Formula & Space group & System & Method & Minimum principal value of the onsite force-constant tensor Φ_ii of the chlorine atom [eV/Å²] & Middle eigenvalue of the on-site force-constant matrix of Cl [eV/Å²] & Largest eigenvalue of the on-site force-constant matrix of Cl [eV/Å²] \\
\hline
4H-SiC & P63mc & Cl on C's site, 4H polytype, hexagonal (h) C site, charge +3 & r2SCAN & 10.8 & 11.0 & 11.0 \\